DFT results

Within r²SCAN, PaAs in Fm-3m is found to have a hyperbolic bandwidth of 0.00 eV, a CIELAB chroma of 17, a L* of 59.4, a CIELAB a* of 4, a b* (yellowness/blueness) of -16 and a smallest principal plasma frequency ħω_p of 2.61 eV.
The (110) face of YAlC in Cmcm was studied in r²SCAN, where its surface energy γ equals 1.40 J/m^2.
Within r²SCAN, Zr3SnO8 in P-43m is found to have an average volume per atom of 11.2 Å3/atom.
ZnPt3O6 in Cmmm was studied in HSE, where its calculated smallest direct band-gap energy Eg,dir equals 1.28 eV and its bandgap calculated with spin–orbit coupling (SOC) equals 1.11 eV.
Sb3AsTe6 in Cm was studied in r2SCAN+D4, where its average volume per atom equals 32.0 Å3/atom.
Within r²SCAN, Fe5Sn7 in I4mm is found to have a ρ of 7.88 g cm⁻³, an energy above the convex hull of competing phases of 156 meV per atom, an energy of cohesion of 3.69 eV per atom and a density of states at the Fermi level of 0.51 per eV per atom.
Within r²SCAN, Zr2AsSe in R3m is found to have a root-mean-square band velocity at EF of 4.18 10⁵ m/s, a plasma frequency ωp along a of 3.55 eV, a plasma frequency ωp along b of 3.55 eV and a Drude plasma frequency for E ∥ c of 4.48 eV.
The (100) face of Ca2Y2Al4O11 in Cm was studied in r²SCAN, where its surface energy γ equals 1.44 J/m^2.
zircon-type ScPO4 in I4_1/amd was studied in HSE06+D3, where its net magnetization equals 0.00 Bohr magnetons per atom.
Within r²SCAN, the (110) face of Sc3ReO in Cmcm is found to have a surface energy γ of 1.19 J/m^2.
Within an independent-particle absorption spectrum (r2SCAN, shifted to HSE06's gap), CuGaGeTe4 in I-4 is found to have a calculated optical absorption edge minus bandgap of 0.52 eV, a Δn(589 nm) of 0.173 and a n(589 nm) of 3.73.
Ca4SiN4 in P21/c was studied in r²SCAN, where its formation energy from the elements equals -1.26 eV per atom.
Within Boltzmann equation in the hybrid HSE06, wadsleyite (Mg2SiO4) (temperature: 300) is found to have an average lattice thermal conductivity at 300 K from the Boltzmann transport equation (HSE06) of 18.14 W/m·K, a HSE06 Boltzmann-transport lattice thermal conductivity κl along the poorest-conducting direction at 300 K of 15.72 W/m·K, an anisotropy factor κ_lat(max)/κ_lat(min) at T = 300 K from the BTE with the HSE06 hybrid functional of 1.41, an average phonon linewidth as a percentage of frequency at 300 K from a BTE calculation at the HSE06 level of 0.87 % and a relative coherence contribution to the lattice thermal conductivity at 300 K (BTE, HSE06) of 4.79 %. Experimentally, Mg2SiO4 (forsterite, Pnma) has a thermal conductivity of 3.3 W/(m K) (ceramic).
Zr8N5 in P-4m2 was studied in r²SCAN, where its electrical resistivity of a square nanowire 8 nm wide at 300 K (r2SCAN, with any SOC correction) equals 50.7 uOhm cm, its τ_Drude (300 K, r2SCAN, SOC-corrected where applicable) equals 8.8 fs, its phonon contribution to the resistivity at 77 K from Ziman's formula with the r2SCAN functional and any spin-orbit coupling (SOC) correction equals 5.98 uOhm cm, its unscreened free-carrier plasma energy (r2SCAN meta-GGA, any SOC correction included) equals 3.16 eV, its temperature coefficient of the phonon-limited resistivity at 300 K equals 0.421 % per K and its maximum-to-minimum directional resistivity ratio from r2SCAN with any spin-orbit coupling correction equals 1.91.
AgCdInPo3 in Cm (temperature: 300) was studied in Boltzmann equation in PET-MAD, on a structure that the potential relaxed and DFT didn't (remark: without scattering by electrons; metallic, and in good metals electrons carry most of the heat; the lattice part leaves out scattering by electrons, so may be too high), where its lattice thermal conductivity along the b axis at 300 K from the Boltzmann transport equation with a machine-learning potential equals 1.80 W/m·K and its phonon thermal conductivity along the c axis at 300 K from the BTE with an ML potential equals 1.74 W/m·K.
Y6C3Te2 in C2/m was studied in r²SCAN, where its net magnetization equals 0.11 Bohr magnetons per atom.
Ag2HgSnSe2S2 in C2 (carriers: holes) was studied in HSE06 with spin-orbit coupling where it matters, at 300 K, where its HSE06 hole DOS mass equals 0.80 m_0.
Within the RPA on formation and cohesion (on r2SCAN's orbitals), WCo2B4 in Immm is found to have a cohesive energy in the random-phase approximation of 5.90 eV per atom.
Ga2AlN3 in Imm2 was studied in r2SCANh (remark: without LO-TO splitting), where its top zone-centre optical mode equals 723 cm⁻¹.
Within r2SCAN+U, Mn3Cr3O8 in C2/m is found to have a ρ of 4.90 g cm⁻³ and an energy above the convex hull of competing phases of 10 meV per atom.
Within r²SCAN, InGeO3 in P-31m is found to have a ρ of 5.32 g cm⁻³, an energy above the convex hull of competing phases of 19 meV per atom and an energy of cohesion of 4.69 eV per atom.
Na5Ca2 in R-3m (spin-orbit: if heavy) was studied in r²SCAN, where its electrical resistivity of a square nanowire 8 nm wide at 300 K (r2SCAN, with any SOC correction) equals 23.2 uOhm cm.
Heusler Ni2ZrIn in Fm-3m was studied in Meep, on r2SCAN, where its wire-grid polarizer extinction ratio at 365 nm equals 35.3 dB and its wire-grid polarizer transmittance at 365 nm equals 64 %.
Sr3As4 in Fdd2 was studied in HSE, where its lattice thermal conductivity along the a axis at 300 K from the Boltzmann transport equation with HSE06 equals 1.56 W/m·K, its lattice thermal conductivity along the b axis at 300 K from the Boltzmann transport equation with HSE06 equals 1.43 W/m·K, its HSE06 lattice thermal conductivity κ_lat in the c direction at 300 K from the phonon Boltzmann equation equals 1.46 W/m·K, its Λ50 at 300 K (phonon BTE, HSE06) equals 26.4 nm, its orientation-averaged phonon thermal conductivity at 300 K excluding phonon-isotope scattering (BTE with the HSE06 hybrid functional) equals 1.48 W/m·K and its four-phonon scattering rate normalized to the total rate for heat-carrying phonons at 300 K (BTE at the HSE06 level) equals 5.2 %.